Calculated properties

r2SCAN run on tetragonal MoV (001) surface (P4/nmm, no. 129), 12.2 Å film finished: average distance from each atom to its closest neighbor = 2.596 angstrom, vertical distance between the film's topmost and bottommost nuclei = 10.33 angstrom, min. internuclear distance = 2.543 angstrom
r2SCAN run on Cu4Zn4Al (I4/mmm), (100) surface, 7.8 Å film finished: average distance from each atom to its closest neighbor = 2.514 angstrom, vertical distance between the film's topmost and bottommost nuclei = 6.520 angstrom, min. internuclear distance = 2.423 angstrom
r2SCAN run on tetragonal TiSc4As5 (110) surface (I4/m, no. 87), 11.9 Å film finished: average distance from each atom to its closest neighbor = 2.615 angstrom, vertical distance between the film's topmost and bottommost nuclei = 10.97 angstrom, min. internuclear distance = 2.537 angstrom
PBEsol run on MgZn2O3, (10-10) film, about 10 Å thick ({211} on the underlying cubic axes), with Cu for the outermost Zn finished: average distance from each atom to its closest neighbor = 1.977 angstrom, height difference Δz between the highest and lowest atoms = 9.226 angstrom, distance from a substituted site to the nearest host atom in the film = 1.871 angstrom
PBEsol run on tetragonal AlNiNO (100) surface (P4/nmm, no. 129), 3.5 Å film finished: average distance from each atom to its closest neighbor = 1.840 angstrom, vertical distance between the film's topmost and bottommost nuclei = 1.949 angstrom, min. internuclear distance = 1.828 angstrom
HSE06 run on tetragonal MoCs2OCl5 (100) surface (I4mm, no. 107), 14.3 Å film finished: average distance from each atom to its closest neighbor = 2.501 angstrom, vertical distance between the film's topmost and bottommost nuclei = 14.23 angstrom, min. internuclear distance = 1.660 angstrom
r2SCAN run on tetragonal ordered Zr0.2Ti0.8Fe (110) surface (P4/mmm, no. 123), 6.3 Å film (remark: doubtful) finished: average distance from each atom to its closest neighbor = 2.560 angstrom, vertical distance between the film's topmost and bottommost nuclei = 4.941 angstrom, min. internuclear distance = 2.527 angstrom
r2SCAN run on monoclinic Ag2Pd6Pt (100) surface (C2/m, no. 12), 8.3 Å film finished: average distance from each atom to its closest neighbor = 2.713 angstrom, vertical distance between the film's topmost and bottommost nuclei = 7.100 angstrom, min. internuclear distance = 2.662 angstrom
PBEsol run on rhombohedral Zn2MgSr (11-20) surface (R-3m, no. 166), 9.2 Å film finished: average distance from each atom to its closest neighbor = 2.788 angstrom, vertical distance between the film's topmost and bottommost nuclei = 7.406 angstrom, min. internuclear distance = 2.583 angstrom
r2SCAN run on tetragonal AlGa2 (001) surface (P4/mmm, no. 123), 6.1 Å film finished: average distance from each atom to its closest neighbor = 2.827 angstrom, vertical distance between the film's topmost and bottommost nuclei = 3.826 angstrom, min. internuclear distance = 2.827 angstrom
r2SCAN run on B2 iron monosilicide (110) surface, 9.7 Å film finished: average distance from each atom to its closest neighbor = 2.330 angstrom, vertical distance between the film's topmost and bottommost nuclei = 7.826 angstrom, min. internuclear distance = 2.304 angstrom
r2SCAN run on trigonal GaIn2NSb2 (11-20) surface (P3m1, no. 156), 10.3 Å film finished: average distance from each atom to its closest neighbor = 2.405 angstrom, vertical distance between the film's topmost and bottommost nuclei = 9.727 angstrom, min. internuclear distance = 2.083 angstrom